Simulation summary

m-HfO2(001)/a-SiO2 heterostructure, Hf atom (bonded to 5 O at 2.07 to 2.31 Å and 1 Hf at 3.16 Å; 1.8 Å from the defect's centre; 1.6 Å into the monoclinic HfO2 from the interface) at an O vacancy (charge -1; spin moment 1 μB; 0.8 Å into the monoclinic HfO2 from the interface) in a stack
functional: PBEsol ΔSCF on HSE06 geometries
remark: atoms' shifts narrowly missed their lab check; one small model of the interface; the frozen core made Hf's shifts 21% too large in test molecules
Hf 4f ΔBE, initial-state part (with defect minus without, same atom): -0.46 eV
screening part of the defect-induced Hf 4f core-level shift (same atom, with vs. without the defect): -0.68 eV